DFT results

the hafnium oxide Hf2O (space group No. 58) was studied in PBEsol, where its room-temperature resistivity equals 28 micro-ohm cm.